Simulation summary

| formula | case | functional | remark | result |
|---|---|---|---|---|
| gas-phase reaction Ru(cyclo[CHCHCHCHN])(EtCp) + Si(NH2)4 → Ru(cyclo[CHCHCHCHN])(NHSi(NH2)3) + EtCpH | second reactant: a molecular model of an amino group; surface modeled: silicon nitride; EtCpH: 1-ethylcyclopentadiene | ωB97X-D3(BJ) | the new group bends back onto the metal, which a surface may not allow | Ru–N internuclear separation for the new bond in the first-listed product 1.95 Å; MBO of the newly formed Ru–N bond in product 1 0.73; Ru Hirshfeld charge (first product) 0.32 e |
| transition state of the gas-phase reaction Ru(cyclo[CHCHCHCHN])(EtCp) + Si(OH)3(Si(OH)3) → Ru(Si(OH)3)(EtCp) + Si(OH)3(cyclo[NCHCHCHCH]) | singlet path; second reactant: a molecular model of an oxygen vacancy, which is an Si-Si bond; surface modeled: silica | ωB97X-D3(BJ) | another of the model's groups binds in the highest saddle, which may lie too low | length of the breaking Ru–N bond 2.12 Å; Mayer bond order for the Ru-N bond being cleaved 0.41; breaking Si-Si bond distance 3.01 Å; MBO of the breaking Si–Si bond 0.22; Ru···Si separation in the nascent bond 2.24 Å; Mayer's bond order for the nascent ruthenium-silicon bond 0.88 |
| transition state of the gas-phase protolysis Ru(Me-amd)2(CO)2 + HCl → Ru(Me-amd)Cl(CO)2 + HMe-amd | singlet path, step 2 of 2; HMe-amd: N,N'-dimethylacetamidine, Me-amd: N,N'-dimethylacetamidinate | ωB97X-D3(BJ) | - | length of the Ru–N bond that is cleaved in the reaction 2.09 Å; Ru-N MBO (bond broken on reaction) 0.65; length of the H–Cl bond that is cleaved in the reaction 1.89 Å; H-Cl MBO (bond broken on reaction) 0.36; Ru–Cl separation for the bond created by the reaction 3.37 Å; Mayer bond order of the Ru–Cl bond formed in the reaction 0.16 |
| gaseous Ru(NH2)(hfac)(CO)2⁻ | doublet, anion of: amidodicarbonyl(hexafluoroacetylacetonato)ruthenium | ωB97X-D3(BJ) | - | d(Ru–N) 2.028 Å; shortest Ru–O bond length (central atom to ligand) 2.172 Å; longest centre–ligand distance r_max(Ru–O) 2.418 Å; shortest Ru–C bond length (central atom to ligand) 1.828 Å; longest centre–ligand distance r_max(Ru–C) 1.882 Å; carbon–ruthenium–carbon angle 91 ° |